First-principles data

Crystal & Space group & Case & Method & Frequency of the lowest Γ-point optical mode (negative values denote imaginary frequencies) [1/cm] \\
\hline
GeSi$_{7}$ & #25 & +4.5% shear strain between [100] and [010] & PET-OMAD-S (machine-learned potential) & 99.02 \\
β-Si$_{3}$N$_{4}$ & #176 & - & PBEsol & 174.3 \\